| crystal | space group | functional | g(EF) [per eV per atom] |
|---|---|---|---|
| EuPd3B | Pm-3m | DFT-r2SCAN | 1.06 |
| Au6Zn5Sn | P2/m, #10 | DFT-r2SCAN | 0.25 |
| BiFeSe | P2_1/c, #14 | DFT-r2SCAN | 0.43 |
| ordered Sr0.5Ca0.5ZnSi | P-3m1, #164 | DFT-r2SCAN | 0.16 |